Computed values

According to r2SCAN+rVV10, monoclinic NiPt5Co10 (Pm) has an electronic DOS in a window of about ±0.4 eV centered on the Fermi energy of 0.695 states/eV per atom, a spin polarization near the Fermi level of -60.84 % and a maximum local spin moment of 2.107 μ_B. At the PBE+U level, tetragonal SnTiSr2O6 (P4/mmm) (under an applied pressure of 4 GPa) (remark: doubtful) shows a reciprocal of the direction-averaged inverse hole effective mass of 1.066 m_e. At the AM05 level, AgRu (P-6m2) shows a calculated band gap of 0.00 eV. According to PBE+D3, tetragonal LaNaPI (P4/mmm) (cell parameters taken from NaLaAsI) has a C33 of 84.33 GPa, a C44 of 15.94 GPa, an isotropic Poisson ratio (VRH) of 0.235, a polycrystalline P-wave velocity of 4.156 km s⁻¹, a polycrystalline shear wave velocity of 2.446 km s⁻¹ and a Θ_D (elastic) of 258.1 K. At the PBE+D3(BJ) level, cubic SnRbCsBr6 (F-43m) shows a K_0 of 13 GPa. According to HSE06@PBE, CuPt-ordered Ga2PAs (+2.25% (0001) biaxial strain) has a calculated band gap of 1.09 eV. In the lab, unstrained GaP0.5As0.5 (alloy, F-43m) shows a band gap of 2.05 eV. At the SevenNet-0 (machine-learned potential) level, HfWO4 (P4/mmm) shows a G_VRH of 75.45 GPa, an E_Hill of 201.1 GPa, an isotropic Poisson ratio (VRH) of 0.333, a polycrystalline P-wave velocity of 5.277 km s⁻¹, a polycrystalline shear wave velocity of 2.642 km s⁻¹ and a Θ_D (elastic) of 397.8 K. At the MACE-MPA-0 (machine-learned potential) level, cubic Os2CsO6 (Fd-3m) shows a cell volume per atom of 15.1 Å³/atom. At the LDA level, cubic perovskite RbMgF3 (Pm-3m) shows a lowest zone-centre optic mode frequency (negative when imaginary) of 159.0 cm^-1, a one-third of the trace of the high-frequency dielectric tensor of 2.276, a n_avg (long-wavelength limit, mean over directions) of 1.509 and a n_e − n_o of 0.000. At the AM05 level, WC-type VN (P-6m2) (remark: without LO-TO splitting) shows a highest optical phonon frequency at Γ of 616 cm^-1. At the PBE level, La2AlGaO6 (R-3) (remark: doubtful) shows a reciprocal of the direction-averaged inverse hole effective mass of 1.671 m_e. According to LDA, Ta2NbSi6 (C222) (-1% biaxial strain in the (001) plane) has a DOS at the Fermi level of 0.370 states/eV per atom.